First-principles data

formula  space group  theory  bulk modulus B0 [GPa]
Ga2BP3  I-4m2  PBEsol  105
Sr2PdPtGe6  Amm2  PET-OMAD-S (machine-learned potential)  79